bare W(110), surface W atom (bonded to 10 W, and to O of the adsorbate; 0.1 Å above the adsorbate-free surface's top heavy atom; one of 2 alike) beside the adsorbed product of the step MoO2Cl2 → MoO2Cl* + Cl*, coverage 0.88 per nm²
functional: RPBE ΔSCF on r²SCAN+rVV10 geometries
remark: its lab check passed, but had no case like this; the product may have lower forms
core-level W 4f7/2 binding energy (from the Fermi level, calibrated to one measured line): 31.53 eV
core-level W 4f7/2 binding-energy shift (relative to the substrate's own line): 0.14 eV